Computed values

Crystal; Space group; Functional; Cell volume per atom [Å^3/atom]
Mg5CdSe6; P31m; DFT (r2SCAN); 26.7